Simulation summary

* Cl2Cs2F4Ti in C2/m, monoclinic, at p = 1 GPa: HSE06 hybrid DFT (remark: without LO-TO splitting) highest-frequency Γ mode without LO–TO splitting 597 cm⁻¹
* ordered Mg0.5Cd0.25Zn0.25O in Pmmm, orthorhombic: r2SCAN meta-GGA mean atomic volume 10.5 Å3/atom
* BiGe2O10Sb3 in P1, triclinic: r2SCAN meta-GGA E_form -1.52 eV per atom
* CdZn2S2Se in C222, +1.5% biaxial strain in the (001) plane, other dimensions held: DFT (PBEsol) (remark: without LO-TO splitting) highest-frequency Γ mode without LO–TO splitting 298 cm⁻¹
* AlB3N4 in P-43m, at 8 GPa: r2SCAN meta-GGA lattice parameter a 3.793 Å, ρ 3.512 g/cm^3, avg. NN distance rNN 1.626 Å, distance from boron to the closest atom in its first coordination shell 1.607 Å, largest B–ligand distance in the first coordination shell 1.607 Å, dilatation ΔV/V -2.341 %
* HfZrMoRh in P4mm: r2SCAN+SOC E_form -0.51 eV per atom
* TiHfCAs in P-6m2: SCAN density of states within about 0.2 eV of the Fermi energy 0.599 states/eV per atom
* Cu3InSe2Sn in R-3m, rhombohedral: DFT (PBEsol) bulk elastic modulus 55 GPa
* CNbSiZr in P-3m1, trigonal: r2SCAN meta-GGA ρ 6.190 g/cm^3, avg. NN distance rNN 2.369 Å, lattice parameter a 3.273 Å, cell parameter along the c axis 12.97 Å, mean bond length between the Si site and its 6 nearest neighbours 2.755 Å
* AlP (aluminum monophosphide) in P42/mnm, tetragonal: DFT (PBEsol) (remark: doubtful: two programs disagree under PBEsol) birefringence Δn (ne − no) -0.044
* Al3CoCr2 in P4/mmm, tetragonal: r2SCAN+SOC (remark: not the ground state) density of states within about 0.2 eV of the Fermi energy 0.372 states/eV per atom, maximum local spin moment 2.747 Bohr magnetons, maximum magnitude of the site-projected orbital moment 0.034 Bohr magnetons
* ordered Na3AlAs1.5P0.5 in Cm, monoclinic: PET-OMat-S (machine-learned potential) E_form -0.52 eV per atom
* Sn4SSe2Te in Pmm2: r2SCAN meta-GGA ρ 5.780 g/cm^3, avg. NN distance rNN 2.869 Å, lattice parameter a 4.237 Å, unit-cell edge length b 6.104 Å, cell parameter along the c axis 8.803 Å, mean nearest-neighbour (NN) distance of tin for a coordination number of 6 3.064 Å
* HfO4Sn in I-4m2, tetragonal, (110) in-plane biaxial strain of +0.8%: r2SCAN meta-GGA mean atomic volume 13.9 Å3/atom
* NaGdSe2 in R-3m, -2.4% biaxial strain in the (0001) plane: r2SCAN meta-GGA (remark: without LO-TO splitting) highest-frequency Γ mode without LO–TO splitting 194 cm⁻¹
* V2CuAl in I4/mmm: PBEsol+DMFT calculated bandgap energy 0.00 eV